Computed values

Within r²SCAN, monoclinic ZnNiY₂ [P2₁/m] (uniaxial strain ∥ [001]: +1.6%) is found to have an average volume per atom of 21.7 Å^3/atom.